| Crystal | Space group | Method | Remark | Result | experiment |
|---|---|---|---|---|---|
| YAlO3 | P63cm | r²SCAN | - | elastic shear modulus 93 GPa; elastic modulus (E) 238 GPa | - |
| ZrTi2Co3 | P-3m1, no. 164 | r²SCAN | - | elastic shear modulus 77 GPa; elastic modulus (E) 196 GPa | - |
| Tm2GeS | I41/amd, no. 141 | r²SCAN | - | cell volume per atom 22.2 A^3/atom | - |
| SrPd2Zn2 (114) | I4/mmm, no. 139 | r²SCAN | - | work function Φ 3.55 eV | - |
| PbCuAsO4 (110) | P-1, no. 2 | r2SCAN+rVV10 | - | surface formation energy 0.49 J/m2 | - |
| LaCu3Si2 | P6/mmm, no. 191 | r²SCAN | - | enthalpy of formation -0.28 eV per atom | - |
| PdNb2O6 | C2/c | r2SCAN+U+rVV10 | - | enthalpy of formation -2.24 eV per atom | - |
| In3AlO6 (21-34) | R-3, no. 148 | r²SCAN | - | IP 5.56 eV | - |
| spinel CdIn2Se4 | Fd-3m, no. 227 | the study of doping limits (r2SCAN+rVV10, against HSE06's band edges) | - | n-type Fermi-level limit below E_C -0.74 eV; p-type dopability limit above the valence band edge 0.79 eV | - |
| AgCuIn2Te2Se2 | C2, no. 5 | HSE | - | calculated bandgap energy 0.78 eV | - |
| In36TcTe18Se17 | P3m1, no. 156 | r²SCAN | the magnetic order is undecided | magnetic moment 0.04 Bohr magnetons per atom | - |
| xenotime-type LuPO4 | - | r²SCAN | - | mass per unit volume 6.52 g/cm^3; energy above the convex hull of competing phases -177 meV per atom; energy of cohesion 6.44 eV per atom | density 6.53 g/cm³ |